Computed values

* Mn4GeS8 [No. 166]: DFT (r2SCAN) shear modulus 34.6 GPa, Young's modulus 83.2 GPa, Poisson ratio 0.20, density 3.67 g/cm³, hydrostatic bulk modulus 44.5 GPa, universal anisotropy index 0.36
* CrTlP2S7 [No. 5]: r2SCAN shifted to the HSE06 gap onset of direct absorption at 1 per μm 2.96 eV, calculated onset above band gap 0.09 eV, onset of direct absorption at 10 per μm 3.25 eV, direct absorption at 589 nm 0.00 per μm, efficiency of an ideal solar cell 0.5 μm thick by direct absorption 4.9 %
* Pb2MnV2O9H [No. 11]: r2SCAN+U site moments (Mn) 3.33 μB
* Sc8CO4N3 [R-3m]: DFT (r2SCAN) mean Bader charge (Sc) 1.78 e, mean Bader charge (C) -2.21 e, mean Bader charge (O) -1.53 e, mean Bader charge (N) -1.96 e